First-principles data

compound  space group  case  theory  remark  result
WMo3N4  P63mc  at 7.5 GPa  r²SCAN  -  DOS within ~0.4 eV of EF 0.364 states/eV per atom
HfWV2O8  Pmmm  -  PBEsol  -  DOS within ~0.4 eV of EF 0.486 states/eV per atom; spin polarization near the Fermi level 78.26 %
Mn5Si3  P63/mcm  on the lattice of Nb5Si3  optB86b-vdW  doubtful: the average over energy may be far from the value at the Fermi level itself, and can even change the other way  DOS within ~0.4 eV of EF 0.761 states/eV per atom
TaWO5  Pmma  -  LDA  -  DOS within ~0.4 eV of EF 0.259 states/eV per atom
γ′-Fe4C  Pm-3m  spins alternating (111) planes  LDA  -  DOS within ~0.4 eV of EF 1.588 states/eV per atom; highest spin moment of any atom 2.986 μ_B
CdFeOTe  Cmmm  -  r²SCAN  -  DOS within ~0.4 eV of EF 0.392 states/eV per atom; highest spin moment of any atom 3.109 μ_B
Pt6Si5  P21/m  -3% uniaxial strain along [010], other dimensions held  PBEsol  -  DOS within ~0.4 eV of EF 0.153 states/eV per atom; total energy per atom referenced to zero strain 11.29 meV per atom; uniaxial normal stress (compression negative) -8.180 GPa
NbSiO4  I41md  -  PBEsol  doubtful: a missing or small moment may come from starting with too little spin, or none  DOS within ~0.4 eV of EF 0.385 states/eV per atom